First-principles data

r²SCAN run on CeFe3Pd12 [R-3m] finished: net magnetization = 0.83 μB/atom
r2SCAN+rVV10 run on Ba2CuO3Br [C2/m] finished: calculated density = 5.14 g/cm³, cohesive energy of the solid = 4.68 eV atom⁻¹, N(E_F) = 0.31 per eV per atom
GGA-PBE run on PbMnO3 [P6_3/mmc] finished: modulus of rigidity = 54 GPa, E = 142 GPa
HSE run on AlSbBr6 [Cm] finished: calculated E_gap = 3.10 eV